First-principles data

the study of a defect in HSE06 (on r2SCAN+rVV10's structures) run on ZnBeS2 [I-42d], P on S's site finished: HSE06 donor charge transition level below the conduction band minimum = 3.19 eV, E_A − E_VBM of the defect (HSE06) = 1.17 eV, deepest defect level from the nearest band edge (HSE06) = 1.17 eV
the study of a defect in HSE06 (on r2SCAN+rVV10's structures) run on RbGeI₃ [Pna2₁, no. 33], H interstitial finished: HSE06 donor charge transition level below the conduction band minimum = 1.30 eV, E_A − E_VBM of the defect (HSE06) = 0.66 eV, deepest defect level from the nearest band edge (HSE06) = 0.66 eV
the study of a defect in HSE06 (on r2SCAN's structures) run on Li₂Be₃S₄ [P4̄m2, no. 115], P substitutional on S finished: HSE06 donor charge transition level below the conduction band minimum = 3.41 eV, E_A − E_VBM of the defect (HSE06) = 0.49 eV, deepest defect level from the nearest band edge (HSE06) = 0.49 eV
the study of a defect in HSE06 (on r2SCAN's structures) run on Rb₂Sn₂O₃ [Cmcm, no. 63], H interstitial finished: HSE06 donor charge transition level below the conduction band minimum = 0.99 eV, E_A − E_VBM of the defect (HSE06) = 1.27 eV, deepest defect level from the nearest band edge (HSE06) = 0.99 eV